First-principles data

Compound; Case; Method; Remark; Adsorption energy (negative if bound) [eV]; Adsorption energy (against half a free H2 molecule) [eV]
atomic H adsorbed on AlN(10-10), with one NH2 on each top Al and one H on each top N; coverage 1.08 per nm²; r2SCAN+rVV10; "not checked against measurements; a self-trapped state could be lower"; -0.63; 1.71